DFT (r2SCAN) gives Li3YBi2 (P-3m1) an EFG Vzz (Y) of -1.31 ×10²¹ V/m², an EFG asymmetry parameter η at the Y site of 0.00, an EFG Vzz (Bi) of 1.45 ×10²¹ V/m², an EFG asymmetry parameter η at the Bi site of 0.00, a magnitude of the Bi quadrupole coupling constant of 14.8 MHz and a highest zero-field quadrupole resonance frequency of the Bi nuclei of 2.47 MHz.
DFT (r2SCAN) predicts that orthorhombic LaMg10Ag2 (Fmmm) has an EFG Vzz (La) of 3.99 ×10²¹ V/m², an EFG asymmetry parameter η at the La site of 0.08, a magnitude of the La quadrupole coupling constant of 19.9 MHz, a highest zero-field quadrupole resonance frequency of the La nuclei of 4.26 MHz, an EFG Vzz (Ag) of -3.56 ×10²¹ V/m² and an EFG asymmetry parameter η at the Ag site of 0.93.
DFT (r2SCAN) gives orthorhombic Ba3In9Sn2 (Immm) an EFG Vzz (Sn) of -12.8 ×10²¹ V/m² and an EFG asymmetry parameter η at the Sn site of 0.32.
DFT (r2SCAN) gives tetragonal Mn2GeTe2F2 (P-4m2) an EFG Vzz (Mn) of 1.39 ×10²¹ V/m², an EFG asymmetry parameter η at the Mn site of 0.22, a magnitude of the Mn quadrupole coupling constant of 11.1 MHz, a highest zero-field quadrupole resonance frequency of the Mn nuclei of 3.30 MHz, an EFG Vzz (Ge) of -2.23 ×10²¹ V/m² and an EFG asymmetry parameter η at the Ge site of 0.01.
r2SCAN+U predicts that rhombohedral ScTaV2O6 (R3) has an EFG Vzz (Sc) of 1.07 ×10²¹ V/m², an EFG asymmetry parameter η at the Sc site of 0.00, a magnitude of the Sc quadrupole coupling constant of 5.71 MHz, a highest zero-field quadrupole resonance frequency of the Sc nuclei of 1.22 MHz, an EFG Vzz (Ta) of 3.30 ×10²¹ V/m² and an EFG asymmetry parameter η at the Ta site of 0.00.
DFT (r2SCAN) predicts that monoclinic CrFeB (C2/m) has an EFG Vzz (B) of 0.08 ×10²¹ V/m², an EFG asymmetry parameter η at the B site of 0.59, a magnitude of the B quadrupole coupling constant of 0.080 MHz and a highest zero-field quadrupole resonance frequency of the B nuclei of 0.042 MHz.
r2SCAN+rVV10 gives Rb2K3NaI6 (C2/m) an EFG Vzz (Rb) of 0.50 ×10²¹ V/m², an EFG asymmetry parameter η at the Rb site of 0.11, a magnitude of the Rb quadrupole coupling constant of 1.63 MHz, a highest zero-field quadrupole resonance frequency of the Rb nuclei of 0.816 MHz, an EFG Vzz (Na) of -0.091 ×10²¹ V/m² and an EFG asymmetry parameter η at the Na site of 0.31.
r2SCAN+rVV10 gives triclinic RbTlS4 (P1) an EFG Vzz (Rb) of 1.52 ×10²¹ V/m², an EFG asymmetry parameter η at the Rb site of 0.63, a magnitude of the Rb quadrupole coupling constant of 4.92 MHz, a highest zero-field quadrupole resonance frequency of the Rb nuclei of 2.62 MHz, an EFG Vzz (Tl) of 22.4 ×10²¹ V/m² and an EFG asymmetry parameter η at the Tl site of 0.65.
DFT (r2SCAN) gives Ba2RhPt3Sb4 (P-4m2) an EFG Vzz (Ba) of 1.22 ×10²¹ V/m², an EFG asymmetry parameter η at the Ba site of 0.48, a magnitude of the Ba quadrupole coupling constant of 6.95 MHz, a highest zero-field quadrupole resonance frequency of the Ba nuclei of 3.61 MHz, an EFG Vzz (Rh) of 2.02 ×10²¹ V/m² and an EFG asymmetry parameter η at the Rh site of 0.00.
r2SCAN+rVV10 gives trigonal BaMg2Sb2 (P-3m1) an EFG Vzz (Ba) of -2.01 ×10²¹ V/m², an EFG asymmetry parameter η at the Ba site of 0.00, a magnitude of the Ba quadrupole coupling constant of 11.5 MHz, a highest zero-field quadrupole resonance frequency of the Ba nuclei of 5.73 MHz, an EFG Vzz (Mg) of -0.011 ×10²¹ V/m² and an EFG asymmetry parameter η at the Mg site of 0.00.
r2SCAN+rVV10 predicts that tetragonal K2Sc2Bi2Se (I4/mmm) has an EFG Vzz (K) of -1.20 ×10²¹ V/m², an EFG asymmetry parameter η at the K site of 0.00, a magnitude of the K quadrupole coupling constant of 1.74 MHz, a highest zero-field quadrupole resonance frequency of the K nuclei of 0.871 MHz, an EFG Vzz (Sc) of -3.94 ×10²¹ V/m² and an EFG asymmetry parameter η at the Sc site of 0.86.
DFT (r2SCAN) gives monoclinic YTa6C3S6 (C2/m) an EFG Vzz (Y) of -8.08 ×10²¹ V/m² and an EFG asymmetry parameter η at the Y site of 0.01.
r2SCAN+U gives orthorhombic PbCo(SeO3)2 (Pna2_1) an EFG Vzz (Pb) of 6.49 ×10²¹ V/m², an EFG asymmetry parameter η at the Pb site of 0.46, an EFG Vzz (Co) of 8.32 ×10²¹ V/m², an EFG asymmetry parameter η at the Co site of 0.87, a magnitude of the Co quadrupole coupling constant of 84.5 MHz and a highest zero-field quadrupole resonance frequency of the Co nuclei of 16.6 MHz.
DFT (r2SCAN) predicts that CuScSnS3 (P21/m) has an EFG Vzz (Cu) of 1.18 ×10²¹ V/m², an EFG asymmetry parameter η at the Cu site of 0.46, a magnitude of the Cu quadrupole coupling constant of 6.30 MHz, a highest zero-field quadrupole resonance frequency of the Cu nuclei of 3.26 MHz, an EFG Vzz (Sc) of 1.08 ×10²¹ V/m² and an EFG asymmetry parameter η at the Sc site of 0.99.
DFT (r2SCAN) predicts that rhombohedral Cm6ZrO12 (R-3) has an EFG Vzz (Zr) of 12.0 ×10²¹ V/m², an EFG asymmetry parameter η at the Zr site of 0.00, a magnitude of the Zr quadrupole coupling constant of 51.2 MHz and a highest zero-field quadrupole resonance frequency of the Zr nuclei of 15.4 MHz.
r2SCAN+rVV10 predicts that monoclinic Na(H3PO4)(HSO4) (P2_1) has an EFG Vzz (S) of 4.62 ×10²¹ V/m², an EFG asymmetry parameter η at the S site of 0.58, a magnitude of the S quadrupole coupling constant of 7.75 MHz and a highest zero-field quadrupole resonance frequency of the S nuclei of 4.09 MHz.
r2SCAN+rVV10 gives monoclinic Rb2K3US6 (C2/m) an EFG Vzz (Rb) of 4.97 ×10²¹ V/m², an EFG asymmetry parameter η at the Rb site of 0.19, a magnitude of the Rb quadrupole coupling constant of 16.0 MHz and a highest zero-field quadrupole resonance frequency of the Rb nuclei of 8.06 MHz.
DFT (r2SCAN) gives trigonal Ti10Sn6B (P-31m) an EFG Vzz (Sn) of -13.4 ×10²¹ V/m², an EFG asymmetry parameter η at the Sn site of 0.93, an EFG Vzz (B) of -0.27 ×10²¹ V/m², an EFG asymmetry parameter η at the B site of 0.00, a magnitude of the B quadrupole coupling constant of 0.269 MHz and a highest zero-field quadrupole resonance frequency of the B nuclei of 0.135 MHz.
r2SCAN+rVV10 gives hexagonal Tl3POS3 (P6_3) an EFG Vzz (Tl) of -7.78 ×10²¹ V/m², an EFG asymmetry parameter η at the Tl site of 0.74, an EFG Vzz (P) of -1.64 ×10²¹ V/m², an EFG asymmetry parameter η at the P site of 0.00, an EFG Vzz (O) of 8.16 ×10²¹ V/m² and an EFG asymmetry parameter η at the O site of 0.00.
r2SCAN+U gives monoclinic KCuPO4·H2O (P2_1/c) an EFG Vzz (K) of 1.52 ×10²¹ V/m², an EFG asymmetry parameter η at the K site of 0.46, a magnitude of the K quadrupole coupling constant of 2.21 MHz, a highest zero-field quadrupole resonance frequency of the K nuclei of 1.14 MHz, an EFG Vzz (Cu) of -10.7 ×10²¹ V/m² and an EFG asymmetry parameter η at the Cu site of 0.31.
DFT (r2SCAN) predicts that monoclinic ordered AgGa1.5Al1.5 (C2/m) has an EFG Vzz (Ag) of -3.77 ×10²¹ V/m² and an EFG asymmetry parameter η at the Ag site of 0.54.
DFT (r2SCAN) gives orthorhombic RbPt3 (Pmmn) an EFG Vzz (Rb) of -8.87 ×10²¹ V/m², an EFG asymmetry parameter η at the Rb site of 0.06, a magnitude of the Rb quadrupole coupling constant of 28.6 MHz and a highest zero-field quadrupole resonance frequency of the Rb nuclei of 14.3 MHz.
DFT (r2SCAN) predicts that cubic CeCu4Hg (F-43m) has an EFG Vzz (Cu) of -5.13 ×10²¹ V/m², an EFG asymmetry parameter η at the Cu site of 0.01, a magnitude of the Cu quadrupole coupling constant of 27.3 MHz and a highest zero-field quadrupole resonance frequency of the Cu nuclei of 13.6 MHz.
DFT (r2SCAN) gives orthorhombic MnAg2Zn4 (Cmmm) an EFG Vzz (Mn) of 1.04 ×10²¹ V/m², an EFG asymmetry parameter η at the Mn site of 0.16, a magnitude of the Mn quadrupole coupling constant of 8.33 MHz, a highest zero-field quadrupole resonance frequency of the Mn nuclei of 2.49 MHz, an EFG Vzz (Ag) of -2.44 ×10²¹ V/m² and an EFG asymmetry parameter η at the Ag site of 0.39.
DFT (r2SCAN) gives tetragonal Sr2AgGa4Sn3 (P-4m2) an EFG Vzz (Sr) of -1.12 ×10²¹ V/m², an EFG asymmetry parameter η at the Sr site of 0.06, a magnitude of the Sr quadrupole coupling constant of 8.28 MHz, a highest zero-field quadrupole resonance frequency of the Sr nuclei of 1.38 MHz, an EFG Vzz (Ag) of -4.88 ×10²¹ V/m² and an EFG asymmetry parameter η at the Ag site of 0.00.
r2SCAN+rVV10 gives triclinic Na2AuInCl6 (P1) an EFG Vzz (In) of -6.31 ×10²¹ V/m², an EFG asymmetry parameter η at the In site of 0.64, a magnitude of the In quadrupole coupling constant of 118 MHz and a highest zero-field quadrupole resonance frequency of the In nuclei of 18.9 MHz.
DFT (r2SCAN) gives orthorhombic Y2CuGaGe2 (Pmm2) an EFG Vzz (Cu) of 2.20 ×10²¹ V/m², an EFG asymmetry parameter η at the Cu site of 0.77, a magnitude of the Cu quadrupole coupling constant of 11.7 MHz, a highest zero-field quadrupole resonance frequency of the Cu nuclei of 6.42 MHz, an EFG Vzz (Ga) of 2.08 ×10²¹ V/m² and an EFG asymmetry parameter η at the Ga site of 0.30.
DFT (r2SCAN) predicts that tetragonal ordered BaHf0.5Ti0.5O3 (P4mm) has an EFG Vzz (Ba) of 1.37 ×10²¹ V/m², an EFG asymmetry parameter η at the Ba site of 0.38, a magnitude of the Ba quadrupole coupling constant of 7.80 MHz, a highest zero-field quadrupole resonance frequency of the Ba nuclei of 3.99 MHz, an EFG Vzz (Hf) of -1.75 ×10²¹ V/m² and an EFG asymmetry parameter η at the Hf site of 0.00.
DFT (r2SCAN) predicts that rhombohedral BaCu2Zn (R-3m) has an EFG Vzz (Ba) of -13.3 ×10²¹ V/m², an EFG asymmetry parameter η at the Ba site of 0.00, a magnitude of the Ba quadrupole coupling constant of 75.9 MHz, a highest zero-field quadrupole resonance frequency of the Ba nuclei of 38.0 MHz, an EFG Vzz (Cu) of 6.87 ×10²¹ V/m² and an EFG asymmetry parameter η at the Cu site of 0.00.
DFT (r2SCAN) gives Cu2FeGeS4 (Pmn21) an EFG Vzz (Cu) of -1.39 ×10²¹ V/m², an EFG asymmetry parameter η at the Cu site of 0.51, a magnitude of the Cu quadrupole coupling constant of 7.39 MHz, a highest zero-field quadrupole resonance frequency of the Cu nuclei of 3.85 MHz, an EFG Vzz (Fe) of -12.5 ×10²¹ V/m² and an EFG asymmetry parameter η at the Fe site of 0.23.
DFT (r2SCAN) predicts that cubic Zr6Ru7Ga16 (Fm-3m) has an EFG Vzz (Zr) of 8.35 ×10²¹ V/m², an EFG asymmetry parameter η at the Zr site of 0.00, a magnitude of the Zr quadrupole coupling constant of 35.5 MHz and a highest zero-field quadrupole resonance frequency of the Zr nuclei of 10.7 MHz.
r2SCAN+rVV10 predicts that monoclinic Cs3Ca2PaS6 (C2/m) has an EFG Vzz (Ca) of 1.06 ×10²¹ V/m², an EFG asymmetry parameter η at the Ca site of 0.21, a magnitude of the Ca quadrupole coupling constant of 1.05 MHz, a highest zero-field quadrupole resonance frequency of the Ca nuclei of 0.223 MHz, an EFG Vzz (Pa) of 10.5 ×10²¹ V/m² and an EFG asymmetry parameter η at the Pa site of 0.17.